[PBE] rhombohedral ScIn₃Ga₂Al₂O₁₂ (R3): density = 5.892 g/cm³, mean distance to the nearest neighbour = 1.971 Å, lattice constant a = 5.241 Å, lattice constant c = 27.54 Å, mean distance from In to its 6 nearest neighbours = 2.207 Å, mean distance from Sc to its 6 nearest neighbours = 2.143 Å
[PBE] orthorhombic ScAl₂InN₄ (Cmmm): density = 5.284 g/cm³, mean distance to the nearest neighbour = 2.179 Å, lattice constant a = 6.195 Å, lattice constant b = 8.769 Å, lattice constant c = 3.121 Å, mean distance from Sc to its 6 nearest neighbours = 2.165 Å
[PBEsol] monoclinic ZrTi₃S₇O (Cm): density = 3.334 g/cm³, mean distance to the nearest neighbour = 2.226 Å, lattice constant a = 11.10 Å, lattice constant b = 4.795 Å, lattice constant c = 9.757 Å, β of the conventional cell = 114.2 °
[PBE] In2Al3P2As3 (Cm): density = 4.039 g/cm³, mean distance to the nearest neighbour = 2.452 Å, lattice constant a = 13.62 Å, lattice constant b = 4.109 Å, lattice constant c = 10.09 Å, β of the conventional cell = 119.6 °
[PBE] MgCr2Se4 (Fd-3m): density = 4.741 g/cm³, mean distance to the nearest neighbour = 2.558 Å, lattice constant a = 10.76 Å, mean distance from Mg to its 4 nearest neighbours = 2.573 Å
[PBE+D3(BJ)] monoclinic Zr₃SSe₅ (Cm): density = 5.394 g/cm³, mean distance to the nearest neighbour = 2.635 Å, lattice constant a = 13.62 Å, lattice constant b = 3.724 Å, lattice constant c = 8.795 Å, β of the conventional cell = 104.7 °
[LDA] Ga4SbP3 (P-43m): density = 4.764 g/cm³, mean distance to the nearest neighbour = 2.390 Å, lattice constant a = 5.562 Å, mean distance from Ga to its 4 nearest neighbours = 2.410 Å
[PBE] monoclinic InGa₃Al₄P₆As₂ (Cm): density = 3.593 g/cm³, mean distance to the nearest neighbour = 2.405 Å, lattice constant a = 13.74 Å, lattice constant b = 7.955 Å, lattice constant c = 7.950 Å, β of the conventional cell = 125.3 °